{"compound": "Pca2₁ HfO2 with Al on 3.12% and V on 3.12% of the cation sites", "system": "stress-free, one quasi-random Hf30AlVO64 cell, uniform polarization reversal with oxygen crossing the cation planes, through Pbcm", "method": "DFT (LDA)", "remark": "not checked against measurements", "ΔE_sw (switching barrier) [meV per formula unit]": 147.2, "relative energy of the reversed state (initial state = 0, dopants not redistributed) [meV per formula unit]": -2.1, "spontaneous polarisation along c, taken as half the switched charge [μC cm⁻²]": 72.6}
{"compound": "wurtzite Zn0.67Mg0.33O with 8.33% of the anions replaced by S", "system": "stress-free, one quasi-random Zn32Mg16O44S4 cell, lowest unconstrained path found for polarization reversal in 48 formula units", "method": "DFT (LDA)", "remark": "not checked against measurements", "ΔE_sw (switching barrier) [meV per formula unit]": 59.1}
{"compound": "Hf0.5Zr0.5O2:Sr (Pca2₁, 3.12% cation-site substitution, 1.56% of O sites vacant for charge balance)", "system": "(001) film at +1% biaxial strain, one quasi-random Zr16Hf15SrO63 cell, lowest unconstrained path found for polarization reversal in 32 formula units", "method": "DFT (LDA)", "remark": "not checked against measurements", "ΔE_sw (switching barrier) [meV per formula unit]": 35.0}
{"compound": "polar orthorhombic (Pca21) ZrO2 with Y on 6.25% of the cation sites and Mo on 3.12% of the cation sites", "system": "stress-free, one quasi-random Zr29Y2MoO64 cell, lowest unconstrained path found for polarization reversal in 32 formula units", "method": "DFT (LDA)", "remark": "not checked against measurements", "ΔE_sw (switching barrier) [meV per formula unit]": 21.7}
{"compound": "wurtzite GaN with Gd on 33.3% of the cation sites", "system": "(0001) film at +1% biaxial strain, one quasi-random Ga32Gd16N48 cell, lowest unconstrained path found for polarization reversal in 48 formula units", "method": "r2SCAN+rVV10", "remark": "not checked against measurements", "ΔE_sw (switching barrier) [meV per formula unit]": 50.5}
{"compound": "Ca-Hf co-doped wurtzite AlN with 8.33% Ca and 8.33% Hf on the cation sites", "system": "(0001) film at +1% biaxial strain, one quasi-random Al40Ca4Hf4N48 cell, uniform polarization reversal through the layered hexagonal structure", "method": "HSE06 on r2SCAN+rVV10 geometries", "remark": "not checked against measurements", "ΔE_sw (switching barrier) [meV per formula unit]": 297.5}
{"compound": "Hf0.5Zr0.5O2:Al (Pca2₁, 6.25% cation-site substitution, 1.56% of O sites vacant for charge balance)", "system": "(001) film at +1% biaxial strain, one quasi-random Hf15Zr15Al2O63 cell, uniform polarization reversal with oxygen crossing the cation planes, through Pbcm", "method": "DFT-PBEsol", "remark": "not checked against measurements", "ΔE_sw (switching barrier) [meV per formula unit]": 153.6, "relative energy of the reversed state (initial state = 0, dopants not redistributed) [meV per formula unit]": 10.1, "spontaneous polarisation along c, taken as half the switched charge [μC cm⁻²]": 72.8}
{"compound": "polar orthorhombic (Pca21) HfO2 with Gd on 6.25% of the cation sites and compensating vacancies on 1.56% of the O sites", "system": "(001) film at +1% biaxial strain, one quasi-random Hf30Gd2O63 cell, uniform polarization reversal with the polar and spacer layers swapping roles", "method": "HSE06 on r2SCAN+rVV10 geometries", "remark": "not checked against measurements; may be too low, as this method's own top may lie elsewhere", "ΔE_sw (switching barrier) [meV per formula unit]": 25.0}
{"compound": "orthorhombic Pca2_1 HfO2 with Y and Gd on 6.25% and 6.25% of the cation sites and compensating V_O on 3.12% of the O sites", "system": "stress-free, one quasi-random Hf28Y2Gd2O62 cell, uniform polarization reversal with oxygen crossing the cation planes, through Pbcm", "method": "r2SCAN+rVV10", "remark": "not checked against measurements", "ΔE_sw (switching barrier) [meV per formula unit]": 181.4, "relative energy of the reversed state (initial state = 0, dopants not redistributed) [meV per formula unit]": 23.1, "spontaneous polarisation along c, taken as half the switched charge [μC cm⁻²]": 69.5}
{"compound": "orthorhombic Pca2_1 Hf0.5Zr0.5O2 with Al and Gd on 3.12% and 3.12% of the cation sites and compensating V_O on 1.56% of the O sites", "system": "stress-free, one quasi-random Hf15Zr15AlGdO63 cell, uniform polarization reversal with oxygen crossing the cation planes, through Pbcm", "method": "HSE06 on r2SCAN+rVV10 geometries", "remark": "not checked against measurements", "ΔE_sw (switching barrier) [meV per formula unit]": 162.2}
{"compound": "polar Pca2₁ phase of Hf0.5Zr0.5O2 with 6.25 cat.% Al and Cl on 3.12% of anion sites", "system": "stress-free, one quasi-random Hf15Zr15Al2O62Cl2 cell, lowest unconstrained path found for polarization reversal in 32 formula units", "method": "DFT-r2SCAN", "remark": "not checked against measurements", "ΔE_sw (switching barrier) [meV per formula unit]": 29.3}
{"compound": "ZrO2:Tm (Pca2₁, 6.25% cation-site substitution, 1.56% of O sites vacant for charge balance)", "system": "stress-free, one quasi-random Zr30Tm2O63 cell, uniform polarization reversal with the polar and spacer layers swapping roles", "method": "DFT-PBEsol", "remark": "not checked against measurements", "ΔE_sw (switching barrier) [meV per formula unit]": 33.0, "relative energy of the reversed state (initial state = 0, dopants not redistributed) [meV per formula unit]": 15.2, "spontaneous polarisation along c, taken as half the switched charge [μC cm⁻²]": 48.7}
{"compound": "HfO2:Na (Pca2₁, 6.25% cation-site substitution, 4.69% of O sites vacant for charge balance)", "system": "stress-free, one quasi-random Hf30Na2O61 cell, lowest unconstrained path found for polarization reversal in 32 formula units", "method": "r2SCAN+rVV10", "remark": "not checked against measurements; the path passes a structure below both polar states", "ΔE_sw (switching barrier) [meV per formula unit]": 10.7}
{"compound": "Ti-substituted Pca2₁ HfO2, 12.5% of cation sites", "system": "(001) film at +2% biaxial strain, one quasi-random Hf28Ti4O64 cell, uniform polarization reversal with the polar and spacer layers swapping roles", "method": "r2SCAN+rVV10", "remark": "not checked against measurements; the path passes a structure below both polar states", "ΔE_sw (switching barrier) [meV per formula unit]": 1.2}
{"compound": "Cr-substituted wurtzite GaN (4.17% cation-site substitution)", "system": "stress-free, one quasi-random Ga46Cr2N48 cell, lowest unconstrained path found for polarization reversal in 48 formula units", "method": "DFT-PBEsol", "remark": "not checked against measurements", "ΔE_sw (switching barrier) [meV per formula unit]": 106.1}
{"compound": "Pca2₁ HfO2 with Y on 6.25% and Ta on 6.25% of the cation sites", "system": "(001) film at -2% biaxial strain, one quasi-random Hf28Y2Ta2O64 cell, lowest unconstrained path found for polarization reversal in 32 formula units", "method": "DFT (LDA)", "remark": "not checked against measurements; the path passes a structure below both polar states", "ΔE_sw (switching barrier) [meV per formula unit]": 34.0}
{"compound": "HfO2:La (Pca2₁, 6.25% cation-site substitution, 1.56% of O sites vacant for charge balance)", "system": "(001) film at +3% biaxial strain, one quasi-random Hf30La2O63 cell, uniform polarization reversal with oxygen crossing the cation planes, through Pbcm", "method": "r2SCAN+rVV10", "remark": "not checked against measurements", "ΔE_sw (switching barrier) [meV per formula unit]": 168.4, "relative energy of the reversed state (initial state = 0, dopants not redistributed) [meV per formula unit]": 8.9, "spontaneous polarisation along c, taken as half the switched charge [μC cm⁻²]": 73.6}
{"compound": "Pca21-phase Hf0.5Zr0.5O2 with strontium on 3.12% of its cation sites, 1.56% of its O sites vacant to compensate and a further 1.56% vacant without compensation", "system": "stress-free, one quasi-random Zr16Hf15SrO62 cell, uniform polarization reversal with the polar and spacer layers swapping roles", "method": "DFT-r2SCAN", "remark": "not checked against measurements", "ΔE_sw (switching barrier) [meV per formula unit]": 50.9, "relative energy of the reversed state (initial state = 0, dopants not redistributed) [meV per formula unit]": 21.7, "spontaneous polarisation along c, taken as half the switched charge [μC cm⁻²]": 46.0}
{"compound": "Pca2₁ HfO2 with Al on 3.12% and P on 3.12% of the cation sites", "system": "stress-free, one quasi-random Hf30AlPO64 cell, uniform polarization reversal with the polar and spacer layers swapping roles", "method": "r2SCAN+rVV10", "remark": "not checked against measurements; a more distorted form of the stress-free polar phase is lower; another path to the same state is lower", "ΔE_sw (switching barrier) [meV per formula unit]": 63.6}
{"compound": "polar orthorhombic (Pca21) ZrO2", "system": "(101) film at +1% biaxial strain, uniform polarization reversal through the tetragonal structure", "method": "HSE06 on r2SCAN+rVV10 geometries", "remark": "not checked against measurements", "ΔE_sw (switching barrier) [meV per formula unit]": 35.7}
{"compound": "Pca2₁ ZrO2 with Y on 12.5% and W on 6.25% of the cation sites", "system": "stress-free, one quasi-random Zr26Y4W2O64 cell, uniform polarization reversal with the polar and spacer layers swapping roles", "method": "DFT-r2SCAN", "remark": "not checked against measurements", "ΔE_sw (switching barrier) [meV per formula unit]": 16.3, "relative energy of the reversed state (initial state = 0, dopants not redistributed) [meV per formula unit]": 0.9, "spontaneous polarisation along c, taken as half the switched charge [μC cm⁻²]": 45.2}
{"compound": "Mg-Ge co-doped wurtzite GaN with 4.17% Mg and 4.17% Ge on the cation sites", "system": "stress-free, one quasi-random Ga44Mg2Ge2N48 cell, uniform polarization reversal through the layered hexagonal structure", "method": "DFT (LDA)", "remark": "not checked against measurements", "ΔE_sw (switching barrier) [meV per formula unit]": 463.2, "relative energy of the reversed state (initial state = 0, dopants not redistributed) [meV per formula unit]": 0.5, "spontaneous polarisation along c, taken as half the switched charge [μC cm⁻²]": 136.1}
{"compound": "Pca2₁ ZrO2 with Ba on 6.25% and Ta on 12.5% of the cation sites", "system": "stress-free, one quasi-random Zr26Ta4Ba2O64 cell, uniform polarization reversal with the polar and spacer layers swapping roles", "method": "DFT-r2SCAN", "remark": "not checked against measurements", "ΔE_sw (switching barrier) [meV per formula unit]": 30.9, "relative energy of the reversed state (initial state = 0, dopants not redistributed) [meV per formula unit]": -11.7, "spontaneous polarisation along c, taken as half the switched charge [μC cm⁻²]": 45.8}
{"compound": "Ca-substituted wurtzite ZnO (25% cation-site substitution)", "system": "(0001) film at +3% biaxial strain, one quasi-random Zn36Ca12O48 cell, lowest unconstrained path found for polarization reversal in 48 formula units", "method": "DFT-r2SCAN", "remark": "not checked against measurements", "ΔE_sw (switching barrier) [meV per formula unit]": 28.5}